FeO4Rh2 (space group I4_1/amd, #141) was studied in r2SCAN+U, where its calculated smallest direct gap equals 1.22 eV and its calculated energy gap including spin-orbit interaction equals 1.14 eV.
Within MS2, Ba4Nb2O9 (space group P2/c) is found to have a calculated smallest direct gap of 3.99 eV.
H8K2Zn3 (space group P2_1/c, #14) was studied in HSE06, where its calculated smallest direct gap equals 4.71 eV.
TiSi2(BH4)4F8 (space group F-43m) was studied in HSE06, where its calculated smallest direct gap equals 5.40 eV.
Within HSE06, MgAl2O4 (magnesium aluminate) (space group P4_122, #91) is found to have a calculated smallest direct gap of 7.06 eV.
N6O4Si9 (space group P2_1, #4) was studied in HSE06, where its calculated smallest direct gap equals 2.63 eV.
GaN (gallium nitride) was studied in HSE06, where its calculated smallest direct gap equals 3.21 eV and its crystallographic density D_x equals 6.11 g/cm3. In the lab, it shows a band gap of 3.4 eV (hexagonal) and a density of 6.087 g/cm³.
Within r²SCAN, CoO6RuSr2 (space group C2/m, #12) is found to have a calculated smallest direct gap of 0.55 eV.